DFT results

formula & space group & method & result \\
\hline
calcium copper oxychloride (Ca$_2$CuO$_2$Cl$_2$) & I4/mmm, #139 & HSE06 & net magnetic moment μ 0.00 Bohr magnetons per atom \\
LiFe3O4 & P-1 & r²SCAN+U & formation energy per atom -1.67 eV atom⁻¹ \\
CrBe$_2$F$_6$ & C2/c, #15 & r²SCAN+rVV10 & highest magnetic moment on any atom 3.03 μB; μ$_{0M}$ 0.00 T; energy advantage of parallel spin alignment over the best alternative arrangement -18 meV per magnetic atom \\
pyrochlore cadmium pyroantimonate & - & r2SCAN & r2SCAN-calculated ε$_{inf}$ 4.23 \\
KOs$_2$O$_6$H & Cc, #9 & r²SCAN+rVV10 & maximum altermagnetic spin splitting 0.36 eV; mean altermagnetic band splitting 0.083 eV; stabilization energy of the best altermagnetic state over the best non-altermagnetic state 101.1 meV per magnetic atom \\
WMnB2 & Amm2 & r2SCAN & average volume per atom 9.6 Å^3/atom \\
Zn$_2$Cu$_2$MgHo & Imm2, #44 & PBEsol & ρ$_{calc}$ 7.84 g/cc; DOS at E$_F$ 0.41 per eV per atom \\
strontium iron tungstate (Sr$_2$FeWO$_6$) & I4, #79 & r²SCAN+U & net magnetic moment μ 0.00 Bohr magnetons per atom \\
Cr$_2$Te$_4$O$_{11}$ & P2$_1$/c, #14 & r²SCAN+U & ρ$_{calc}$ 5.10 g/cc; energy relative to the most stable decomposition products -3 meV atom⁻¹ \\
Al$_3$Pa & I4/mmm, #139 & r2SCAN & average volume per atom 20.0 Å^3/atom \\
Ga$_3$Zn$_3$V & R$\bar{3}$m, #166 & r2SCAN & average volume per atom 15.5 Å^3/atom \\
Ir$_3$HfB$_2$ & P6/mmm, #191 & PBE & formation energy per atom -0.54 eV atom⁻¹ \\
phosphorus oxynitride (PON) & Cc, #9 & HSE06 & calculated VBM–CBM gap 6.77 eV \\
Mo$_4$Cs$_2$Se$_9$ & R3m, #160 & the learned potential PET-MAD, at its own relaxed structure and not DFT's & V (MLIP-relaxed) 26.92 Å^3/atom; MLFF formation energy at the MLFF-optimized geometry -0.822 eV atom⁻¹; ML-potential energy above competing phases at the potential's own optimised structure 72 meV atom⁻¹ \\
BiTlF$_6$ & R$\bar{3}$, #148 & HSE06 & calculated VBM–CBM gap 3.93 eV \\
Ti$_2$Zn$_2$Na$_2$O$_7$ & P1, #1 & r²SCAN+U & net magnetic moment μ 0.00 Bohr magnetons per atom \\